Q: What does transition-state theory on ωB97M-V//r²SCAN+rVV10 give for the reaction [C2H3O2]* + RuCpEt(CO)2 → [C2H3O2]Ru(C5H5)Et(CO)* + CO (RuCpEt(CO)2 = dicarbonyl(cyclopentadienyl)(ethyl)ruthenium) at a full inhibitor layer of acetic acid (bound by AcOH + OH* → C2H3O2* + H2O; 3.4 per nm²) on amorphous SiO2 with 4.1 OH/nm² (10 Pa gas pressure, 1.45 nm² cell) (remark: not checked against measurements; an unconfirmed saddle; one patch of a glass that a learned potential made; the slab has a lower form; with estimated vibrations)?
A: The common logarithm of the forward reaction rate coefficient (per second, from the adsorbed state) at 250 °C is -10.3.